- Al₁₂W₅N₁₃ [I4̄m2, #119]: r²SCAN spectral width of the hyperbolic region 0.00 eV, C* 9, L* value 64, a* (+ red, − green) -3, b* 9, lowest principal plasma energy 0.00 eV
- LiSc₂O₃ [Cmmm, #65]: isotropic Eliashberg theory in r2SCAN isotropic Eliashberg Tc 1.9 K
- calcite-type vanadium borate, temperature: 300: HSE06 (remark: without scattering by spins) lattice thermal conductivity along the most conductive direction at 300 K from the Boltzmann transport equation with HSE06 34.55 W/m·K, HSE06-BTE average κ_lat at 300 K with no isotope scattering 34.07 W/m·K, κL along a at 300 K (HSE06, BTE) 34.55 W/m·K, lattice thermal conductivity κb at 300 K from HSE06 BTE calculations 34.55 W/m·K, κL along c at 300 K (HSE06, phonon BTE) 32.16 W/m·K
- Sc₂Ti₃O₉ [C2/c, #15]: r²SCAN incompressibility 191 GPa
- Ta₃W₄B₂(131) slab [Cmmm, #65]: r²SCAN workfunction 4.40 eV
- MnAg2 [P4/nmm]: r²SCAN mass density 9.03 g cm⁻³, energy relative to competing phases 52 meV atom⁻¹, E_coh per atom 2.95 eV atom⁻¹, DOS at the Fermi level 0.33 per eV per atom
- CaCdSiS₄ [Ama2, #40]: r2SCAN+rVV10 average volume per atom 22.1 A^3/atom
- CaMg₂Se₃ [P3̄m1, #164]: a fit to the RPA's screening (on r2SCAN's bands) range-separation parameter 1.23 Å⁻¹
- DyGaAl [P6₃/mmc, #194]: r²SCAN electrical resistivity of a square nanowire 8 nm wide at 300 K (r2SCAN) 37.1 μΩ-cm
- Dy2IrAg [Fm-3m]: r²SCAN (remark: 4f moments left out) net magnetization 0.00 μB per atom
- W3O5NH [P31m]: r2SCAN+U enthalpy of formation -1.48 eV atom⁻¹
- PtHg [P4/mmm]: the bands' velocities (r2SCAN, with PBEsol's spin-orbit correction) Drude plasma frequency from r2SCAN, SOC-corrected where applicable 6.62 eV
- Ti₄Nb₃Ni [P4/mmm, #123]: r²SCAN mass density 6.71 g cm⁻³, energy relative to competing phases 74 meV atom⁻¹, DOS at the Fermi level 1.24 per eV per atom
- MgFe2PdO6 [R3], (10-14) surface: r2SCAN+U (remark: may be polar) γ_surf 1.48 J m⁻²
- Na₂ZnPbSn₄ [P1, #1], temperature: 600, bands: hse06, carriers: holes, doping: 19: strained cells' stresses (r2SCAN) longitudinal elastic constant supplied to AMSET 62 GPa
- Bi₂O₂ICl₂(001) slab [P1̄, #2]: r2SCAN+rVV10 γ_surf 0.12 J m⁻²
- La₂Sn₂O₅S₂ [I4/mmm, #139]: HSE06 calculated smallest valence-to-conduction band separation at the same k-point 1.67 eV, bandgap calculated with spin–orbit coupling (SOC) 1.59 eV
- Pt₂CuAl₆ [P3̄m1, #164]: r²SCAN calculated E_gap 0.00 eV
- TbZnSn [P6₃/mmc, #194]: r²SCAN G 50 GPa, Young's modulus E 122 GPa
- Cs₂LiBiO₃ [P2₁/m, #11]: HSE06 calculated E_gap 3.87 eV
- NH₄In₄I₅ [Cmm2, #35]: r²SCAN r2SCAN electronic dielectric constant 6.76
- Ta₄BTe₄ [Pbam, #55]: rev-vdW-DF2 average volume per atom 24.6 A^3/atom
- Cu3WO6 [Pa-3], temperature: 300: r2SCAN+U (remark: without scattering by spins) lattice thermal conductivity along the most conductive direction at 300 K (BTE, r2SCAN+U) 1.84 W/m·K, orientation-averaged κph at 300 K with all elements monoisotopic (Boltzmann transport, r2SCAN with a Hubbard U correction) 1.84 W/m·K, a-axis lattice thermal conductivity κ_lat at 300 K (r2SCAN+U, phonon BTE) 1.84 W/m·K, b-axis κL at 300 K from the phonon BTE with r2SCAN+U 1.84 W/m·K, κph ∥ c (300 K, BTE, r2SCAN with Hubbard U) 1.84 W/m·K
- MgAl₃Si₄ [Im3̄m, #229]: r2SCAN, from the optical spectrum conduction-electron plasma energy 12.45 eV
- GeSi4O2S4 [I-4m2]: QSGW smallest direct gap from quasiparticle self-consistent GW 4.53 eV
- SOF₂ (thionyl fluoride) [Pmn2₁, #31], (120) slab: r2SCAN+rVV10 γ_surf 0.10 J m⁻²
- CuGe₂P₃ [Imm2, #44]: r²SCAN average volume per atom 19.1 A^3/atom
- TaBeB [I4̄m2, #119]: r²SCAN average volume per atom 9.9 A^3/atom
- Ba₈SrO₉ [I4/mmm, #139]: HSE06 calculated E_gap 3.36 eV
- β-PbO [Pbcm], gap: own, wavelength: 248, period: 100, width: 30, height: 150: Meep, on r2SCAN wire-grid PER at 248 nm 32.6 dB, optical transmission through the wire-grid polarizer (WGP) at 248 nm 44 %
- BiCuTe₂ [R3m, #160]: r²SCAN mass density 7.22 g cm⁻³, energy relative to competing phases 49 meV atom⁻¹
- K₂WO₃(TeO₃) [P2₁/m, #11]: HSE06 enthalpy of formation -1.74 eV atom⁻¹